the gas-phase dissociative electron attachment e⁻ + SiHBrI2 → SiHI2⁻ + Br | B2GP-PLYP-D3(BJ)//ωB97X-D3(BJ) (remark: not checked against measurements) | thermochemical threshold Eth(0 K) 1.01 eV
rock-salt TiC (Fm-3m), Cu on Ti's site | RPBE (remark: not checked against measurements) | defect relaxation volume -0.4 Å^3 | slope of the defect formation energy versus biaxial strain in the (001) plane (tensile positive) 9 meV/% | slope of defect formation energy vs. axial tensile strain, uniaxial stress in the [100] direction 3 meV/%
antipolar orthorhombic (Pbca) ZrO2 with N on 6.25% of the anion sites and compensating vacancies on 3.12% of the O sites, stress-free, Zr32O58N4 cell | r2SCAN+rVV10 (remark: not checked against measurements) | calculated Eg (counting any defect levels) 3.6 eV
H_i in a-Ga-Zn-O (Ga:Zn = 1:5), q = -1, H attached to an O that binds Zn at 1.93 Å and 1.95 Å, with the second-nearest O 1.83 Å from H | DFT-r2SCAN (remark: a learned potential made the glass; this method's wavenumbers just missed their lab check) | harmonic O–H stretch wavenumber 3406 cm^-1 | O-H bond length 0.980 Å | q_Bader(H) 0.61 e
3C-silicon carbide (F-43m), Vac_{C}, 3C polytype, charge +1, spin 1/2, about Cs symmetry, nucleus: Si with 4 C at 1.87 to 1.88 Å, 4.5 Å from the atom with the most spin, mean of 4 alike | PBEsol on HSE06 geometries (remark: not a gapped ground state in this method) | net spin within the atom's Voronoi cell 0.007 electrons
Y substituting for Al at the (01-12) twin boundary in corundum Al2O3, substituting on the most compressed Al site, charge 0, one solute atom per 0.98 nm² | DFT-r2SCAN (remark: not checked against measurements) | impurity segregation energy with respect to a substitutional lattice site in bulk Al2O3 (negative if bound) 0.24 eV
first activated complex formed as HBr splits the gallium–nitrogen bond of GaCl2(H2O)-NH2 (a cluster mimicking GaN) in aqueous solution, 3 further explicit waters, etchant at 1 mol/L, its parts already together, a path on which the metal first binds the new group; at this point: Ga-Br forms | B3LYP-D4/C-PCM | distance between the central Ga and the leaving N 1.987 Å | imaginary frequency magnitude 51 cm^-1 | incipient Ga–Br bond length 2.886 Å | angle between the incoming and leaving groups at the reaction center 82 degrees
bond-breaking step that turns adsorbed HCO into adsorbed CH plus oxygen adatom on Al/Sc-terminated Al3Sc(111) | harmonic transition-state theory on optB88-vdW//rev-vdW-DF2 (remark: the same calculation in rev-vdW-DF2 missed its lab check on barriers) | log10 of the forward rate coefficient in s⁻¹ at 200 °C 11.7 | log10 of the forward rate coefficient in s⁻¹ at 300 °C 12.0 | log10 of the forward rate coefficient in s⁻¹ at 400 °C 12.2 | log10 kb (s⁻¹ per site, unit coverages) at 300 °C -5.9
free-standing (-101) slab of monoclinic (P21/c) HfO2 with 8 cation layers, -3% in-plane biaxial strain, unpassivated | r2SCAN+rVV10 (remark: not checked against measurements) | mean bond length in cation plane 1 from each surface, averaged over both sides 2.066 Å | mean bond length in cation plane 2 from each surface, averaged over both sides 2.113 Å | mean bond length in cation plane 3 from each surface, averaged over both sides 2.113 Å | mean bond length in cation plane 4 from each surface, averaged over both sides 2.110 Å
the reaction Co(CH2CHCH2)(CO)3* → Co(CH2CHCH)(CO)3* + H* on Co/Si-terminated CoSi(100) precovered with 14.1 Si per nm², 1.56 nm² cell | r2SCAN+rVV10//rev-vdW-DF2 (remark: the same calculation in rev-vdW-DF2 missed its lab check on clean surfaces' barriers; the surface itself rearranges; the clean surface was searched harder than the layer; the slab's lower magnetic state isn't used; the clean surface's cell may differ in width; it binds differently on the clean surface) | difference in gas-referenced transition-state energy between the covered and clean surfaces (covered − clean) 2.14 eV
reaction MoI4(g) + 3 SiH4(g) → MoSi2(s) + SiI4(g) + 6 H2(g) | optB88-vdW//rev-vdW-DF2 (remark: this method missed its lab check, putting depositions too far uphill) | ΔEel for the reaction -2.84 eV | ΔG at 200 °C with each gas at 1 bar -4.21 eV | ΔG at 300 °C with each gas at 1 bar -4.46 eV | ΔG at 400 °C with each gas at 1 bar -4.72 eV
diamond cubic Si (Fd-3m), N on Si's site, net spin 1 μB at charge 0 and 0 μB at charge -1 | HISS (remark: such values missed their lab check) | vertical optical transition energy for electron ionization at q = -1 0.48 eV | vertical emission energy for recombination of a valence band hole with the defect in charge state -1 0.94 eV
defective TiO2 (structure type α-PbO2) with 1 O missing and 1 Ti substituted by Zn in 16 f.u., energetically preferred among sampled configurations, mechanically free | DFT (LDA) (remark: the same calculation in r2SCAN+rVV10 missed its lab check; these methods wrongly put other TiO2 phases below rutile; the α-PbO2-type cell's phonons weren't tested) | E_rel (rutile reference) 7.3 meV per formula unit
glassy InGaZnO4, O atom (bonded to 1 In, 1 Ga and 1 Zn at 1.84 to 2.06 Å), non-defective cell, melt-quench realization 3 | LAK on r2SCAN geometries (remark: such values missed their lab check; a learned potential made the glass) | ¹⁷O quadrupole coupling constant (C_Q) 4.67 MHz
CH3CH(CH3)NCHCNC(CH3)CH3 adsorbed on Si-terminated NiSi2(111) | r2SCAN+rVV10//rev-vdW-DF2 (remark: the same calculation in rev-vdW-DF2 missed its lab check) | formation energy referenced to gas-phase CH4, NH3 and H2 7.95 eV
amorphous mixed oxide of indium, gallium and zinc in the atomic proportions 2:1:1, O atom (bonded to 2 In and 1 Ga; 2.90 Å from the defect) at an O vacancy holding one H (charge +1; as H on metal; the missing O was bonded to 1 In and 2 Ga; nearest metals In at 1.9 Å, Ga at 2.4 Å, Ga at 2.7 Å, Zn at 3.2 Å and Zn at 3.3 Å) | HSE06 on r2SCAN geometries (remark: such values missed their lab check; a learned potential made the glass) | ¹⁷O quadrupole coupling constant (C_Q) -4.15 MHz
cyclo[C(CHCH2)CHCH(O)CHCHCH]_ad + O_ad → cyclo[C(CCH2)CHCH(O)CHCHCH]_ad + OH_ad on the (111) surface of Mo | RPBE//rev-vdW-DF2 (remark: not checked against measurements) | reaction energy with each species adsorbed separately 0.46 eV
ReSiTa (Ima2), crystal structure from r2SCAN, cell edges c, a, b in order of increasing length | DFT-PBEsol | product of bulk resistivity and electron mean free path for current along a, with constant mean free path 38.6 ×10⁻¹⁶ Ω m² | (ρ₀λ)_b, constant mean free path 40.4 ×10⁻¹⁶ Ω m² | resistivity–mean free path product for transport along c, constant-λ approximation 58.6 ×10⁻¹⁶ Ω m² | ρλ (constant λ, from direction-averaged σ) 44.3 ×10⁻¹⁶ Ω m²
bare Ni(111) following sulfur adsorption, 14.4 × 10¹⁴ cm⁻² S added, surface area of 0.62 nm² per cell | r2SCAN+rVV10 (remark: a rebuilt layer, which a real surface needn't reach; from a provisional projection) | ⟨ICOHP⟩ of S–Ni bonds, added S bound to 5 Ni -2.11 eV | mean BO(S–Ni) by ICOBI, added S bonded to 5 Ni 0.31
gas-phase electron-impact dissociative ionization e + MoO2(OH)2 → MoO2(OH)⁺ + OH + 2e | r2SCAN-D4//ωB97X-D3(BJ) (remark: not checked against measurements) | thermochemical threshold Eth(0 K) 13.55 eV
glassy Ga2O3, Ga atom (bonded to 5 O; 3.78 Å from the defect) at an O vacancy holding two H (charge +2; as one H on metal and a hydroxyl; the missing O was bonded to 3 Ga; nearest metals Ga at 1.8 Å, Ga at 1.9 Å, Ga at 2.2 Å, Ga at 2.8 Å and Ga at 2.9 Å) | LAK on r2SCAN geometries (remark: such values missed their lab check; a learned potential made the glass) | gallium-71 quadrupolar coupling C_Q -18.6 MHz
reaction of adsorbed NbF5 with adsorbed H to form adsorbed NbF4 and adsorbed HF on the Si-terminated (10-12) facet of NbSi2 | RPBE//rev-vdW-DF2 (remark: this method puts whole depositions too far uphill) | reaction energy with each species adsorbed separately 0.07 eV
the gas-phase abstraction MoOF4 + SiCl3 → MoOF3 + SiCl3F | ωB97X-D3(BJ) | transition-state entropy at 298 K and 1 bar (relative to the separated reactants, doublet path) -165.6 J/(mol K) | zero-point contribution to the transition-state enthalpy (relative to the separated reactants, doublet path) 0.1 kJ/mol
Ta(NH2)F4* + H* → Ta(NH2)F3* + HF* on the N-terminated ε-TaN(10-11) surface | r2SCAN+rVV10//rev-vdW-DF2 (remark: the same calculation in rev-vdW-DF2 missed its lab check; a reactant or product has no intact minimum) | activation energy relative to the separately adsorbed reactants 2.54 eV